DFT results

HSE06, corrected for spin-orbit coupling run on Ga4SnS7 (Pc) finished: enthalpy of formation = -0.75 eV/atom
HSE06 run on CsLiSO4 (Pnma) finished: computed bandgap = 6.98 eV